ωB97M-V/SMD//B3LYP-D4 gives H$_{3}$PO$_{4}$ attack on a GaCl$_{2}$(H$_{2}$O)-AsH$_{2}$ cluster representing GaAs with Ga–As bond rupture in aqueous medium (with 3 extra explicit water molecules and 1 M etchant, route where the new group first attaches to the metal) (remark: this method missed its lab check; includes the metal's uptake of water; the metal may hold too few waters) a ΔE$_{elec}$ of the product complex vs. separated reactants of -60.2 kJ mol⁻¹.
ωB97M-V/SMD//B3LYP-D4 gives the rupture of the Ge–O linkage of Ge(OH)$_{3}$-OH by the F⁻ anion with water as solvent (explicit solvation by 3 further H2O, 1 mol dm⁻³ etchant, by an associative mechanism) (remark: this method missed its lab check) a ΔE$_{elec}$ of the product complex vs. separated reactants of -69.5 kJ mol⁻¹.
ωB97M-V/SMD//B3LYP-D4 predicts that the aqueous cleavage of the Si-O bond of SiF3-OPO(OH)2 (a cluster model of phosphosilicate glass) by water (helped by H3PO4) (explicit solvation by 3 further H2O, 1 mol dm⁻³ etchant, by an associative mechanism) (remark: this method missed its lab check) has a ΔE$_{elec}$ of the product complex vs. separated reactants of -97.9 kJ mol⁻¹.
ωB97M-V/SMD//B3LYP-D4 predicts that the wet-etch reaction in which aqueous F⁻ breaks the Si-Si bond of silicon modeled as a Si(OH)$_{3}$-SiH$_{3}$ cluster (explicit solvation by 2 further H2O, 1 mol dm⁻³ etchant, by an associative mechanism) (remark: this method missed its lab check) has a ΔE$_{elec}$ of the product complex vs. separated reactants of -148.0 kJ mol⁻¹.
ωB97M-V/SMD//B3LYP-D4 gives the aqueous cleavage of the Si-H bond of Si(SiH3)3-H (a cluster model of silicon) by OH⁻ with N(CH3)4⁺ (with 3 extra water molecules treated explicitly, 1 mol L⁻¹ preassembled etchant, via an associative pathway) (remark: this method missed its lab check) a ΔE$_{elec}$ of the product complex vs. separated reactants of -92.0 kJ mol⁻¹.
ωB97M-V/SMD//B3LYP-D4 predicts that the aqueous cleavage of the Si-O bond of SiH(OSiH3)2-OSiH3 (a cluster model of hydrogen silsesquioxane) by HF (3 further explicit waters, etchant at 1 mol/L, associative path) (remark: this method missed its lab check) has a ΔE$_{elec}$ of the product complex vs. separated reactants of -35.7 kJ mol⁻¹.
ωB97M-V/SMD//B3LYP-D4 gives hydrolysis of the Ge–Si bond in the SiGe cluster model Ge(OH)$_{3}$-SiH$_{3}$ by H2O in aqueous solution (+3 explicit H2O, pure H2O, associative) (remark: this method missed its lab check) a ΔE$_{elec}$ of the product complex vs. separated reactants of -44.9 kJ mol⁻¹.
ωB97M-V/SMD//B3LYP-D4 predicts that the aqueous oxidation of the Si-H bond of Si(GeH3)2(OH)-H (a cluster model of SiGe) by peracetic acid (3 further explicit waters, etchant at 1 mol/L, multistep oxidation) (remark: this method missed its lab check) has a ΔE$_{elec}$ of the product complex vs. separated reactants of -486.6 kJ mol⁻¹.
ωB97M-V/SMD//B3LYP-D4 predicts that NH$_{3}$-assisted hydrolysis of the Si–N bond in the silicon nitride cluster model Si(NHSiH$_{3}$)$_{3}$-NH$_{2}$ in aqueous solution (explicit solvation by 3 further H2O, 1 mol dm⁻³ etchant, by an associative mechanism) (remark: this method missed its lab check) has a ΔE$_{elec}$ of the product complex vs. separated reactants of -82.8 kJ mol⁻¹.
ωB97M-V/SMD//B3LYP-D4 predicts that the breaking of the Si-O bond in a cluster model of SiO$_{2}$, Si(OSiH$_{3}$)$_{2}$F-OSiH$_{3}$, by aqueous H$_{2}$O$_{2}$ along a pathway that preserves the latter's O-O bond (explicit solvation by 3 further H2O, 1 mol dm⁻³ etchant, by an associative mechanism) (remark: this method missed its lab check) has a ΔE$_{elec}$ of the product complex vs. separated reactants of -3.6 kJ mol⁻¹.
ωB97M-V/SMD//B3LYP-D4 predicts that H$_{3}$PO$_{4}$ attack on a Sn(OH)$_{3}$-OSn(OH)$_{3}$ cluster representing SnO$_{2}$ with Sn–O bond rupture in aqueous medium (with 3 extra explicit water molecules and 1 M etchant, route where the new group first attaches to the metal) (remark: this method missed its lab check; includes the metal's uptake of water; the metal may hold too few waters; forms with a further bridge, which can be much lower, were left out) has a ΔE$_{elec}$ of the product complex vs. separated reactants of -144.6 kJ mol⁻¹.
ωB97M-V/SMD//B3LYP-D4 gives the aqueous cleavage of the Si-O bond of Si(OH)3-OPO(OH)2 (a cluster model of phosphosilicate glass) by water (3 further explicit waters, in pure water, associative path) (remark: this method missed its lab check) a ΔE$_{elec}$ of the product complex vs. separated reactants of -75.6 kJ mol⁻¹.
ωB97M-V/SMD//B3LYP-D4 predicts that the aqueous cleavage of the Si-Si bond of Si(OH)-Si under the dimer of a nine-atom cage cut from Si(100) and capped with H (a cluster model of silicon) by HF (3 further explicit waters, etchant at 1 mol/L, associative path) (remark: this method missed its lab check) has a ΔE$_{elec}$ of the product complex vs. separated reactants of -134.3 kJ mol⁻¹.
ωB97M-V/SMD//B3LYP-D4 predicts that the aqueous cleavage of the Ti-O bond of Ti(OH)3-OTi(OH)3 (a cluster model of TiO2) by NH3 (3 further explicit waters, etchant at 1 mol/L, a path on which the metal first binds the new group) (remark: this method missed its lab check; includes the metal's uptake of water; the metal may hold too few waters; forms with a further bridge, which can be much lower, were left out) has a ΔE$_{elec}$ of the product complex vs. separated reactants of -52.7 kJ mol⁻¹.
ωB97M-V/SMD//B3LYP-D4 predicts that the aqueous cleavage of the Si-N bond of SiF3-NHSiH3 (a cluster model of silicon nitride) by water (helped by acetic acid) (explicit solvation by 3 further H2O, 1 mol dm⁻³ etchant, by an associative mechanism) (remark: this method missed its lab check) has a ΔE$_{elec}$ of the product complex vs. separated reactants of -117.1 kJ mol⁻¹.
ωB97M-V/SMD//B3LYP-D4 predicts that the aqueous cleavage of the Ge-Si bond of Ge(SiH3)(OH)2-SiH3 (a cluster model of SiGe) by HF with H3O⁺ (3 further explicit waters, etchant at 1 mol/L, its parts already together, associative path) (remark: this method missed its lab check) has a ΔE$_{elec}$ of the product complex vs. separated reactants of -88.8 kJ mol⁻¹.
ωB97M-V/SMD//B3LYP-D4 gives the aqueous cleavage of the Si-O bond of Si(OH)3-OC2H5 (a cluster model of deposited SiO2) by HF2⁻ (3 further explicit waters, etchant at 1 mol/L, associative path) (remark: this method missed its lab check) a ΔE$_{elec}$ of the product complex vs. separated reactants of -78.5 kJ mol⁻¹.
ωB97M-V/SMD//B3LYP-D4 predicts that aqueous-phase Si–O bond scission in the SiO$_{2}$ cluster model Si(OH)$_{3}$-OSi(OH)$_{3}$ by HF in the presence of acetic acid (with 3 extra water molecules treated explicitly, 1 mol L⁻¹ preassembled etchant, via an associative pathway) (remark: this method missed its lab check) has a ΔE$_{elec}$ of the product complex vs. separated reactants of -74.4 kJ mol⁻¹.
ωB97M-V/SMD//B3LYP-D4 gives aqueous-phase Si–N bond breaking by H$_{2}$SO$_{4}$ in silicon nitride modeled by the Si(NH$_{2}$)$_{3}$-N(SiH$_{3}$)$_{2}$ cluster (with 3 extra water molecules treated explicitly, 1 mol L⁻¹ preassembled etchant, via an associative pathway) (remark: this method missed its lab check) a ΔE$_{elec}$ of the product complex vs. separated reactants of -193.3 kJ mol⁻¹.
ωB97M-V/SMD//B3LYP-D4 gives the Si-O bond-breaking step for hydridosilsesquioxane (cluster model SiH(OH)$_{2}$-OSiH$_{3}$) reacting with the HF/H$_{3}$O⁺ pair in water (with 3 extra water molecules treated explicitly, 1 mol L⁻¹ preassembled etchant, via an associative pathway) (remark: this method missed its lab check) a ΔE$_{elec}$ of the product complex vs. separated reactants of -57.1 kJ mol⁻¹.
ωB97M-V/SMD//B3LYP-D4 gives aqueous-phase Si–N bond breaking by H$_{3}$PO$_{4}$ in silicon nitride modeled by the Si(NH$_{2}$)$_{3}$-N(SiH$_{3}$)$_{2}$ cluster (explicit solvation by 3 further H2O, 1 mol dm⁻³ etchant, by an associative mechanism) (remark: this method missed its lab check) a ΔE$_{elec}$ of the product complex vs. separated reactants of -183.0 kJ mol⁻¹.
ωB97M-V/SMD//B3LYP-D4 predicts that the aqueous cleavage of the Y-O bond of Y(OH)2(H2O)-OY(OH)2(H2O) (a cluster model of Y2O3) by H2O2 (keeping its O-O bond) (3 further explicit waters, etchant at 1 mol/L, a path on which the metal first binds the new group) (remark: this method missed its lab check; includes the metal's uptake of water; the metal may hold too few waters; forms with a further bridge, which can be much lower, were left out) has a ΔE$_{elec}$ of the product complex vs. separated reactants of -118.4 kJ mol⁻¹.
ωB97M-V/SMD//B3LYP-D4 gives the aqueous cleavage of the Ti-O bond of Ti(OH)3-OTi(OH)3 (a cluster model of TiO2) by HF (3 further explicit waters, etchant at 1 mol/L, a path on which the metal first binds the new group) (remark: this method missed its lab check; includes the metal's uptake of water; the metal may hold too few waters; forms with a further bridge, which can be much lower, were left out) a ΔE$_{elec}$ of the product complex vs. separated reactants of -63.3 kJ mol⁻¹.
ωB97M-V/SMD//B3LYP-D4 predicts that the aqueous oxidation of the Si-H bond of Si(GeH3)(SiH3)(OH)-H (a cluster model of SiGe) by peracetic acid (3 further explicit waters, etchant at 1 mol/L, multistep oxidation) (remark: this method missed its lab check) has a ΔE$_{elec}$ of the product complex vs. separated reactants of -490.5 kJ mol⁻¹.
ωB97M-V/SMD//B3LYP-D4 predicts that HF$_{2}$⁻-mediated Ge–O bond scission in the GeO$_{2}$ model cluster GeCl(OH)$_{2}$-OGeH$_{3}$ in water (explicit solvation by 3 further H2O, 1 mol dm⁻³ etchant, by an associative mechanism) (remark: this method missed its lab check) has a ΔE$_{elec}$ of the product complex vs. separated reactants of -91.6 kJ mol⁻¹.
ωB97M-V/SMD//B3LYP-D4 predicts that the Si(OSiH$_{3}$)(OH)$_{2}$-OSiH$_{3}$ + HF$_{2}$⁻ + NH$_{4}$⁺ reaction (aqueous, Si-O cleavage, SiO$_{2}$ cluster model) (with 3 extra water molecules treated explicitly, 1 mol L⁻¹ preassembled etchant, via an associative pathway) (remark: this method missed its lab check) has a ΔE$_{elec}$ of the product complex vs. separated reactants of -56.2 kJ mol⁻¹.
ωB97M-V/SMD//B3LYP-D4 predicts that OH⁻-mediated Si–Ge bond scission in the SiGe model cluster Si(OH)$_{3}$-GeH$_{3}$ in water (explicit solvation by 3 further H2O, 1 mol dm⁻³ etchant, by an associative mechanism) (remark: this method missed its lab check) has a ΔE$_{elec}$ of the product complex vs. separated reactants of -170.7 kJ mol⁻¹.
ωB97M-V/SMD//B3LYP-D4 gives the aqueous cleavage of the Sn-O bond of Sn(OH)3-OSi(OH)3 (a cluster model of a silicate of Sn) by HCl (3 further explicit waters, etchant at 1 mol/L, its parts already together, a path on which the metal first binds the new group) (remark: this method missed its lab check; includes the metal's uptake of water; the metal may hold too few waters; forms with a further bridge, which can be much lower, were left out) a ΔE$_{elec}$ of the product complex vs. separated reactants of -138.4 kJ mol⁻¹.
ωB97M-V/SMD//B3LYP-D4 predicts that Ti silicate Ti-O scission by HF with H$_{3}$O⁺ (aqueous, cluster model Ti(OH)$_{3}$-OSi(OH)$_{3}$) (1 M pre-complexed etchant, +3 explicit H2O, new metal-ligand bond forms first) (remark: this method missed its lab check; includes the metal's uptake of water; the metal may hold too few waters; forms with a further bridge, which can be much lower, were left out) has a ΔE$_{elec}$ of the product complex vs. separated reactants of -118.0 kJ mol⁻¹.
ωB97M-V/SMD//B3LYP-D4 predicts that the reaction of the silicon oxynitride model cluster Si(OSiH$_{3}$)$_{2}$(NH$_{2}$)-OSiH$_{3}$ with aqueous HF$_{2}$⁻ to break the Si–O bond (explicit solvation by 3 further H2O, 1 mol dm⁻³ etchant, by an associative mechanism) (remark: this method missed its lab check) has a ΔE$_{elec}$ of the product complex vs. separated reactants of -102.2 kJ mol⁻¹.
ωB97M-V/SMD//B3LYP-D4 predicts that the aqueous cleavage of the In-O bond of In(OH)2(H2O)-OIn(OH)2(H2O) (a cluster model of In2O3) by H2O2 (keeping its O-O bond) (3 further explicit waters, etchant at 1 mol/L, a path on which the metal first binds the new group) (remark: this method missed its lab check; includes the metal's uptake of water; the metal may hold too few waters; forms with a further bridge, which can be much lower, were left out) has a ΔE$_{elec}$ of the product complex vs. separated reactants of -71.0 kJ mol⁻¹.
ωB97M-V/SMD//B3LYP-D4 predicts that the aqueous cleavage of the Si-O bond of SiF-O at a corner of the cage Si4O6, whose other corners bear H (a cluster model of SiO2) by HF2⁻ (explicit solvation by 3 further H2O, 1 mol dm⁻³ etchant, by an associative mechanism) (remark: this method missed its lab check) has a ΔE$_{elec}$ of the product complex vs. separated reactants of -153.3 kJ mol⁻¹.